formula  symmetry  method  result
monoclinic NpSrRb₂O₄  P2/m  r²SCAN+U  mean Bader charge (Rb) 0.81 e; mean Bader charge (Sr) 1.56 e; mean Bader charge (Np) 2.40 e; mean Bader charge (O) -1.39 e
rhombohedral Co₇Fe₂Y₃  R3̄m  r2SCAN  mean Bader charge (Y) 1.54 e; mean Bader charge (Fe) -0.09 e; mean Bader charge (Co) -0.63 e
trigonal CrBaIO₆  P312  r2SCAN  mean Bader charge (Ba) 1.72 e; mean Bader charge (Cr) 1.88 e; mean Bader charge (I) 3.57 e; mean Bader charge (O) -1.19 e
orthorhombic GaZnCuNb  Pmmm  r2SCAN  mean Bader charge (Nb) 0.89 e; mean Bader charge (Cu) -0.40 e; mean Bader charge (Zn) -0.16 e; mean Bader charge (Ga) -0.33 e
Rb4AuBr7  C2/m  r²SCAN+rVV10  mean Bader charge (Rb) 0.85 e; mean Bader charge (Au) 0.35 e; mean Bader charge (Br) -0.54 e
K3SnGe2Br9  P-3m1  r²SCAN+rVV10  mean Bader charge (K) 0.91 e; mean Bader charge (Sn) 1.20 e; mean Bader charge (Ge) 0.99 e; mean Bader charge (Br) -0.65 e
monoclinic RhCoHf₂Sb₂  Pm  r2SCAN  mean Bader charge (Hf) 1.63 e; mean Bader charge (Co) -0.97 e; mean Bader charge (Rh) -1.40 e; mean Bader charge (Sb) -0.45 e
tetragonal PtCs₄Te  P4/mmm  r2SCAN  mean Bader charge (Cs) 0.72 e; mean Bader charge (Pt) -1.41 e; mean Bader charge (Te) -1.45 e
BaCuSb  I41md  r²SCAN+rVV10  mean Bader charge (Ba) 1.28 e; mean Bader charge (Cu) -0.21 e; mean Bader charge (Sb) -1.06 e
hexagonal Al₃MnNb₂  P6₃/mmc  r2SCAN  mean Bader charge (Nb) 0.48 e; mean Bader charge (Mn) -1.27 e; mean Bader charge (Al) 0.11 e
monoclinic NbO₂  C2  r2SCAN  mean Bader charge (Nb) 2.42 e; mean Bader charge (O) -1.21 e
orthorhombic Al₂Cu₃Pd  Fddd  r2SCAN  mean Bader charge (Pd) -1.76 e; mean Bader charge (Cu) -0.49 e; mean Bader charge (Al) 1.61 e
rhombohedral SmH₂Br  R3̄m  r²SCAN+rVV10  mean Bader charge (Sm) 1.90 e; mean Bader charge (H) -0.62 e; mean Bader charge (Br) -0.65 e
cubic CrNaK₂H₆  Fm3̄m  r2SCAN  mean Bader charge (K) 0.80 e; mean Bader charge (Na) 0.84 e; mean Bader charge (Cr) 1.27 e; mean Bader charge (H) -0.62 e
monoclinic Nb₅LiO₈  P2₁/c  r2SCAN  mean Bader charge (Li) 0.91 e; mean Bader charge (Nb) 1.85 e; mean Bader charge (O) -1.27 e
monoclinic Ga₄Ni₂La₃  C2/m  r2SCAN  mean Bader charge (La) 1.33 e; mean Bader charge (Ni) -0.67 e; mean Bader charge (Ga) -0.66 e
orthorhombic AuNb₃C  Cmcm  r2SCAN  mean Bader charge (Nb) 1.20 e; mean Bader charge (Au) -1.64 e; mean Bader charge (C) -1.97 e
monoclinic Ga₄In₂Ca₃  C2/m  r2SCAN  mean Bader charge (Ca) 1.36 e; mean Bader charge (In) -0.50 e; mean Bader charge (Ga) -0.77 e
tetragonal Al₃ZnLi₄  P4̄m2  r2SCAN  mean Bader charge (Li) 0.84 e; mean Bader charge (Zn) -1.41 e; mean Bader charge (Al) -0.65 e
MgIrCl6  C2  r²SCAN+rVV10  mean Bader charge (Mg) 1.73 e; mean Bader charge (Ir) 1.22 e; mean Bader charge (Cl) -0.49 e
monoclinic PtLa₂LiO₆  P2₁/c  r2SCAN  mean Bader charge (Li) 0.91 e; mean Bader charge (La) 2.17 e; mean Bader charge (Pt) 1.71 e; mean Bader charge (O) -1.16 e
ZrTiRh  P4/nmm  r2SCAN  mean Bader charge (Ti) 0.89 e; mean Bader charge (Rh) -1.64 e
hexagonal AlAuHf₄N₂  P6̄m2  r2SCAN  mean Bader charge (Hf) 1.59 e; mean Bader charge (Au) -1.51 e; mean Bader charge (Al) -0.87 e; mean Bader charge (N) -2.00 e
Cs2LiNp3S8  P1  r²SCAN+rVV10  mean Bader charge (Cs) 0.84 e; mean Bader charge (Li) 0.91 e; mean Bader charge (Np) 2.04 e; mean Bader charge (S) -1.09 e